Calculated properties

## Ba3Pt4Al4 (Cmcm)
DFT (r2SCAN) results
r.m.s. amplitude of vibration of barium parallel to the a axis at 298 K: 0.127 Å
b-axis RMS displacement of Ba at 298 K: 0.162 Å
rms thermal displacement of Ba atoms parallel to c at 298 K: 0.143 Å
r.m.s. amplitude of vibration of platinum parallel to the a axis at 298 K: 0.112 Å
b-axis RMS displacement of Pt at 298 K: 0.119 Å
rms thermal displacement of Pt atoms parallel to c at 298 K: 0.119 Å

## tetragonal SnZnMgSe4 (I-4, no. 82)
r2SCAN+rVV10 results
rms thermal displacement of Se atoms parallel to c at 298 K: 0.111 Å
rms thermal displacement of Se atoms normal to the c axis at 298 K: 0.117 Å

## monoclinic AlCaSiO4F (C2/c, no. 15)
DFT (r2SCAN) results
r.m.s. amplitude of vibration of calcium parallel to the a axis at 298 K: 0.093 Å
b-axis RMS displacement of Ca at 298 K: 0.062 Å
rms thermal displacement of Ca atoms parallel to c at 298 K: 0.124 Å
r.m.s. amplitude of vibration of aluminum parallel to the a axis at 298 K: 0.061 Å
b-axis RMS displacement of Al at 298 K: 0.060 Å
rms thermal displacement of Al atoms parallel to c at 298 K: 0.059 Å

## YCoB2 (Pnma)
DFT (r2SCAN) results
r.m.s. amplitude of vibration of boron parallel to the a axis at 298 K: 0.069 Å
b-axis RMS displacement of B at 298 K: 0.062 Å
rms thermal displacement of B atoms parallel to c at 298 K: 0.072 Å

## rhombohedral K2CdC2O6 (R-3m, no. 166)
DFT (r2SCAN) results
rms thermal displacement of O atoms parallel to c at 298 K: 0.157 Å
rms thermal displacement of O atoms normal to the c axis at 298 K: 0.120 Å

## monoclinic Ti2CsCl7 (P2/c, no. 13)
r2SCAN+U+rVV10 results
r.m.s. amplitude of vibration of cesium parallel to the a axis at 298 K: 0.154 Å
b-axis RMS displacement of Cs at 298 K: 0.153 Å
rms thermal displacement of Cs atoms parallel to c at 298 K: 0.165 Å
r.m.s. amplitude of vibration of titanium parallel to the a axis at 298 K: 0.126 Å
b-axis RMS displacement of Ti at 298 K: 0.105 Å
rms thermal displacement of Ti atoms parallel to c at 298 K: 0.108 Å

## trigonal WAl2Sr3O9 (P-3m1, no. 164)
DFT (r2SCAN) results
rms thermal displacement of Sr atoms parallel to c at 298 K: 0.072 Å
rms thermal displacement of Sr atoms normal to the c axis at 298 K: 0.073 Å
rms thermal displacement of Al atoms parallel to c at 298 K: 0.060 Å
rms thermal displacement of Al atoms normal to the c axis at 298 K: 0.059 Å
rms thermal displacement of W atoms parallel to c at 298 K: 0.048 Å
rms thermal displacement of W atoms normal to the c axis at 298 K: 0.049 Å

## tetragonal CrInMgO4 (P4122, no. 91)
r2SCAN+U results
rms thermal displacement of O atoms parallel to c at 298 K: 0.071 Å
rms thermal displacement of O atoms normal to the c axis at 298 K: 0.070 Å

## rhombohedral SrTi4As6O24 (R-3, no. 148)
DFT (r2SCAN) results
rms thermal displacement of Sr atoms parallel to c at 298 K: 0.069 Å
rms thermal displacement of Sr atoms normal to the c axis at 298 K: 0.202 Å
rms thermal displacement of Ti atoms parallel to c at 298 K: 0.070 Å
rms thermal displacement of Ti atoms normal to the c axis at 298 K: 0.078 Å
rms thermal displacement of As atoms parallel to c at 298 K: 0.079 Å
rms thermal displacement of As atoms normal to the c axis at 298 K: 0.075 Å

## monoclinic C10H18N2O6Zn2 (P21/c, no. 14)
r2SCAN+rVV10 results
r.m.s. amplitude of vibration of oxygen parallel to the a axis at 298 K: 0.115 Å
b-axis RMS displacement of O at 298 K: 0.137 Å
rms thermal displacement of O atoms parallel to c at 298 K: 0.166 Å

## Sr3Te2Se (Immm)
r2SCAN+rVV10 results
r.m.s. amplitude of vibration of strontium parallel to the a axis at 298 K: 0.104 Å
b-axis RMS displacement of Sr at 298 K: 0.109 Å
rms thermal displacement of Sr atoms parallel to c at 298 K: 0.105 Å
r.m.s. amplitude of vibration of tellurium parallel to the a axis at 298 K: 0.102 Å
b-axis RMS displacement of Te at 298 K: 0.099 Å
rms thermal displacement of Te atoms parallel to c at 298 K: 0.101 Å

## Ti2Ge3Si (Pmma)
DFT (r2SCAN) results
r.m.s. amplitude of vibration of silicon parallel to the a axis at 298 K: 0.070 Å
b-axis RMS displacement of Si at 298 K: 0.070 Å
rms thermal displacement of Si atoms parallel to c at 298 K: 0.075 Å

## monoclinic BiMg3Sb (P21/m, no. 11)
r2SCAN+rVV10 results
r.m.s. amplitude of vibration of antimony parallel to the a axis at 298 K: 0.117 Å
b-axis RMS displacement of Sb at 298 K: 0.107 Å
rms thermal displacement of Sb atoms parallel to c at 298 K: 0.123 Å

## LuCuO2 (R-3m)
DFT (r2SCAN) results
rms thermal displacement of Lu atoms parallel to c at 298 K: 0.106 Å
rms thermal displacement of Lu atoms normal to the c axis at 298 K: 0.065 Å
rms thermal displacement of Cu atoms parallel to c at 298 K: 0.072 Å
rms thermal displacement of Cu atoms normal to the c axis at 298 K: 0.134 Å
rms thermal displacement of O atoms parallel to c at 298 K: 0.076 Å
rms thermal displacement of O atoms normal to the c axis at 298 K: 0.086 Å

## hexagonal Ga2Mo2C (P63/mmc, no. 194)
DFT (r2SCAN) results
rms thermal displacement of Mo atoms parallel to c at 298 K: 0.055 Å
rms thermal displacement of Mo atoms normal to the c axis at 298 K: 0.053 Å
rms thermal displacement of Ga atoms parallel to c at 298 K: 0.060 Å
rms thermal displacement of Ga atoms normal to the c axis at 298 K: 0.105 Å
rms thermal displacement of C atoms parallel to c at 298 K: 0.068 Å
rms thermal displacement of C atoms normal to the c axis at 298 K: 0.063 Å

## orthorhombic Sn4AuK3 (Pmmn, no. 59)
DFT (r2SCAN) results
r.m.s. amplitude of vibration of potassium parallel to the a axis at 298 K: 0.199 Å
b-axis RMS displacement of K at 298 K: 0.243 Å
rms thermal displacement of K atoms parallel to c at 298 K: 0.183 Å
r.m.s. amplitude of vibration of gold parallel to the a axis at 298 K: 0.185 Å
b-axis RMS displacement of Au at 298 K: 0.156 Å
rms thermal displacement of Au atoms parallel to c at 298 K: 0.117 Å

## monoclinic SnMgNd2O6 (P21/c, no. 14)
DFT (r2SCAN) results
r.m.s. amplitude of vibration of tin parallel to the a axis at 298 K: 0.056 Å
b-axis RMS displacement of Sn at 298 K: 0.056 Å
rms thermal displacement of Sn atoms parallel to c at 298 K: 0.056 Å
r.m.s. amplitude of vibration of oxygen parallel to the a axis at 298 K: 0.078 Å
b-axis RMS displacement of O at 298 K: 0.078 Å
rms thermal displacement of O atoms parallel to c at 298 K: 0.080 Å

## Bi2In4S9 (P-3c1)
DFT (r2SCAN) results
rms thermal displacement of Bi atoms parallel to c at 298 K: 0.107 Å
rms thermal displacement of Bi atoms normal to the c axis at 298 K: 0.108 Å
rms thermal displacement of In atoms parallel to c at 298 K: 0.112 Å
rms thermal displacement of In atoms normal to the c axis at 298 K: 0.106 Å
rms thermal displacement of S atoms parallel to c at 298 K: 0.109 Å
rms thermal displacement of S atoms normal to the c axis at 298 K: 0.103 Å

## orthorhombic Mn2CaPN (Cmcm, no. 63)
DFT (r2SCAN) results
r.m.s. amplitude of vibration of calcium parallel to the a axis at 298 K: 0.080 Å
b-axis RMS displacement of Ca at 298 K: 0.081 Å
rms thermal displacement of Ca atoms parallel to c at 298 K: 0.078 Å
r.m.s. amplitude of vibration of manganese parallel to the a axis at 298 K: 0.077 Å
b-axis RMS displacement of Mn at 298 K: 0.068 Å
rms thermal displacement of Mn atoms parallel to c at 298 K: 0.070 Å

## α-CdSO4 (Pmn21, no. 31)
DFT (r2SCAN) results
r.m.s. amplitude of vibration of oxygen parallel to the a axis at 298 K: 0.121 Å
b-axis RMS displacement of O at 298 K: 0.121 Å
rms thermal displacement of O atoms parallel to c at 298 K: 0.121 Å

## orthorhombic TaGaZn2N4 (Pmn21, no. 31)
DFT (r2SCAN) results
r.m.s. amplitude of vibration of tantalum parallel to the a axis at 298 K: 0.053 Å
b-axis RMS displacement of Ta at 298 K: 0.056 Å
rms thermal displacement of Ta atoms parallel to c at 298 K: 0.061 Å
r.m.s. amplitude of vibration of nitrogen parallel to the a axis at 298 K: 0.070 Å
b-axis RMS displacement of N at 298 K: 0.070 Å
rms thermal displacement of N atoms parallel to c at 298 K: 0.072 Å

## Ba3Se4I2 (C2/c)
r2SCAN+rVV10 results
r.m.s. amplitude of vibration of barium parallel to the a axis at 298 K: 0.129 Å
b-axis RMS displacement of Ba at 298 K: 0.132 Å
rms thermal displacement of Ba atoms parallel to c at 298 K: 0.132 Å
r.m.s. amplitude of vibration of selenium parallel to the a axis at 298 K: 0.121 Å
b-axis RMS displacement of Se at 298 K: 0.128 Å
rms thermal displacement of Se atoms parallel to c at 298 K: 0.137 Å

## BaY6Si3B6O24F2 (P3m1)
DFT (r2SCAN) results
rms thermal displacement of Ba atoms parallel to c at 298 K: 0.086 Å
rms thermal displacement of Ba atoms normal to the c axis at 298 K: 0.079 Å
rms thermal displacement of Y atoms parallel to c at 298 K: 0.067 Å
rms thermal displacement of Y atoms normal to the c axis at 298 K: 0.061 Å
rms thermal displacement of Si atoms parallel to c at 298 K: 0.063 Å
rms thermal displacement of Si atoms normal to the c axis at 298 K: 0.061 Å

## orthorhombic TcCl4 (Pbca, no. 61)
r2SCAN+rVV10 results
r.m.s. amplitude of vibration of technetium parallel to the a axis at 298 K: 0.102 Å
b-axis RMS displacement of Tc at 298 K: 0.126 Å
rms thermal displacement of Tc atoms parallel to c at 298 K: 0.119 Å
r.m.s. amplitude of vibration of chlorine parallel to the a axis at 298 K: 0.136 Å
b-axis RMS displacement of Cl at 298 K: 0.155 Å
rms thermal displacement of Cl atoms parallel to c at 298 K: 0.149 Å

## orthorhombic CdNa2Cl4 (Pbam, no. 55)
DFT (r2SCAN) results
r.m.s. amplitude of vibration of chlorine parallel to the a axis at 298 K: 0.136 Å
b-axis RMS displacement of Cl at 298 K: 0.146 Å
rms thermal displacement of Cl atoms parallel to c at 298 K: 0.136 Å

## trigonal Mo4MnK4O15 (P-3, no. 147)
r2SCAN+U results
rms thermal displacement of O atoms parallel to c at 298 K: 0.127 Å
rms thermal displacement of O atoms normal to the c axis at 298 K: 0.126 Å

## tetragonal GaCuGeS4 (I-4, no. 82)
DFT (r2SCAN) results
rms thermal displacement of Cu atoms parallel to c at 298 K: 0.120 Å
rms thermal displacement of Cu atoms normal to the c axis at 298 K: 0.115 Å
rms thermal displacement of Ga atoms parallel to c at 298 K: 0.088 Å
rms thermal displacement of Ga atoms normal to the c axis at 298 K: 0.097 Å
rms thermal displacement of Ge atoms parallel to c at 298 K: 0.086 Å
rms thermal displacement of Ge atoms normal to the c axis at 298 K: 0.085 Å

## KGaH4 (Pnma)
DFT (r2SCAN) results
r.m.s. amplitude of vibration of potassium parallel to the a axis at 298 K: 0.173 Å
b-axis RMS displacement of K at 298 K: 0.203 Å
rms thermal displacement of K atoms parallel to c at 298 K: 0.184 Å
r.m.s. amplitude of vibration of gallium parallel to the a axis at 298 K: 0.169 Å
b-axis RMS displacement of Ga at 298 K: 0.172 Å
rms thermal displacement of Ga atoms parallel to c at 298 K: 0.165 Å

## tetragonal Re2K4OCl10 (I4/mmm, no. 139)
r2SCAN+rVV10 results
rms thermal displacement of K atoms parallel to c at 298 K: 0.163 Å
rms thermal displacement of K atoms normal to the c axis at 298 K: 0.190 Å
rms thermal displacement of Re atoms parallel to c at 298 K: 0.099 Å
rms thermal displacement of Re atoms normal to the c axis at 298 K: 0.116 Å
rms thermal displacement of O atoms parallel to c at 298 K: 0.100 Å
rms thermal displacement of O atoms normal to the c axis at 298 K: 0.131 Å

## rhombohedral RhSr3NaO6 (R-3c, no. 167)
DFT (r2SCAN) results
rms thermal displacement of Na atoms parallel to c at 298 K: 0.079 Å
rms thermal displacement of Na atoms normal to the c axis at 298 K: 0.102 Å
rms thermal displacement of Sr atoms parallel to c at 298 K: 0.078 Å
rms thermal displacement of Sr atoms normal to the c axis at 298 K: 0.078 Å
rms thermal displacement of Rh atoms parallel to c at 298 K: 0.058 Å
rms thermal displacement of Rh atoms normal to the c axis at 298 K: 0.059 Å

## rhombohedral SrGeF (R-3m, no. 166)
DFT (r2SCAN) results
rms thermal displacement of Sr atoms parallel to c at 298 K: 0.097 Å
rms thermal displacement of Sr atoms normal to the c axis at 298 K: 0.092 Å
rms thermal displacement of Ge atoms parallel to c at 298 K: 0.089 Å
rms thermal displacement of Ge atoms normal to the c axis at 298 K: 0.086 Å
rms thermal displacement of F atoms parallel to c at 298 K: 0.102 Å
rms thermal displacement of F atoms normal to the c axis at 298 K: 0.110 Å

## trigonal CrTbTeO6 (P-31c, no. 163)
r2SCAN+U results
rms thermal displacement of Tb atoms parallel to c at 298 K: 0.060 Å
rms thermal displacement of Tb atoms normal to the c axis at 298 K: 0.071 Å
rms thermal displacement of Cr atoms parallel to c at 298 K: 0.068 Å
rms thermal displacement of Cr atoms normal to the c axis at 298 K: 0.054 Å
rms thermal displacement of Te atoms parallel to c at 298 K: 0.059 Å
rms thermal displacement of Te atoms normal to the c axis at 298 K: 0.051 Å